Simulation summary

DFT (PBEsol) run on Mn2HgTe3 [No. 119], alternating spin-up and spin-down (100) planes finished: calculated E_g = 0.26 eV
optB88-vdW run on Hf2Ta3WC6 [No. 8] finished: calculated E_g = 0.00 eV
DFT-LDA run on CdHfO3 [Cm] finished: calculated E_g = 2.06 eV
r2SCAN meta-GGA run on Hg3Zn3SeTe5 [No. 156] (remark: doubtful: the gap is so narrow that the bands may be crossed or inverted) finished: calculated E_g = 0.13 eV
revTPSS run on ordered Cd0.5Zn0.5O [No. 115] finished: calculated E_g = 0.00 eV
r²SCAN+rVV10 run on CoNiAl2 [No. 123] finished: calculated E_g = 0.00 eV
rev-vdW-DF2 run on MgGeO2 [No. 99] finished: calculated E_g = 1.20 eV
PBE0+D3(BJ)-ATM run on AlGaV2Se8 [C2], -0.75% biaxial strain in the (001) plane finished: calculated E_g = 1.58 eV
DFT (PBE) run on CdZnSeTe [No. 156] finished: calculated E_g = 0.65 eV
r²SCAN+D3(BJ) run on wurtzite MgTe [P63mc], +2.4% biaxial strain in the (0001) plane finished: calculated E_g = 2.95 eV [expt.: unstrained MgTe (β, wurtzite, P63mc): band gap = 3.49 eV (direct)]
r2SCAN meta-GGA run on carborundum [No. 156] finished: calculated E_g = 2.12 eV [expt.: SiC (phase not stated): band gap = 3.26 eV]
HSE06@PBE run on gallium(III) phosphide finished: calculated E_g = 2.32 eV [expt.: band gap = 2.2 eV (p-type)]
RPBE run on ordered CdS0.5Te0.5 [No. 160] finished: calculated E_g = 0.16 eV
B3LYP run on In2GaAlAs4 [P-42m] finished: calculated E_g = 1.17 eV
DFT-LDA run on Mn6AlBSb [No. 174] finished: calculated E_g = 0.00 eV
DFT (PBE) run on distrontium rhodate [No. 139], under an applied pressure of 6 GPa finished: calculated E_g = 0.00 eV